DFT results

With RPBE//r²SCAN+rVV10, we obtain for the reaction SnH3* + H* → SnH2* + H2(g) (elimination from an adsorbed fragment; the group's H leaves with the other site's H) at two bonded surface atoms (Ge-SnH3 and Ge-H) on otherwise H-covered Si(110) (1.25 nm² cell) (remark: not checked against measurements; the path's product lies well above the lowest) a ΔE‡_rev (adsorbed products → TS) of 0.27 eV.